First-principles data

1. melt-quenched amorphous InGaZnO4 (quench rate 270 K/ps), O atom (bonded to 2 In and 1 Ga; to 2 In, 1 Ga and 1 Zn without the defect; 3.18 Å from the defect) at an O vacancy (charge +2; the missing O was bonded to 3 In and 1 Ga; nearest metals In at 2.0 Å, In at 2.2 Å, Ga at 2.8 Å, In at 2.8 Å and In at 3.5 Å): r2SCAN (remark: such values missed their lab check; a learned potential made the glass; the structure isn't a minimum in HSE06; includes a lasting rearrangement of the glass) quadrupole coupling C_Q of ¹⁷O 5.51 MHz, field-gradient asymmetry η 0.23
2. amorphous In-Ga-Zn oxide (In:Ga:Zn = 4:2:3), O atom (bonded to 1 In and 3 Zn; 3.19 Å from the defect) at an O vacancy holding two H (charge +2; as one H on metal and a hydroxyl; the missing O was bonded to 2 In and 2 Ga; nearest metals Ga at 1.8 Å, Ga at 2.2 Å, In at 2.4 Å, In at 2.5 Å and Zn at 3.5 Å): LAK on r²SCAN geometries (remark: such values missed their lab check; a learned potential made the glass) quadrupole coupling C_Q of ¹⁷O -2.09 MHz
3. non-crystalline In-Zn oxide of metal composition In:Zn = 1:1, O atom (bonded to 2 In and 2 Zn; 3.47 Å from the defect) at interstitial H (charge +1; as a hydroxyl; nearest metals Zn at 2.4 Å, In at 2.5 Å, Zn at 2.6 Å, In at 2.7 Å and Zn at 2.7 Å): HSE06 on r²SCAN geometries (remark: such values missed their lab check; a learned potential made the glass; includes a lasting rearrangement of the glass) quadrupole coupling C_Q of ¹⁷O -2.85 MHz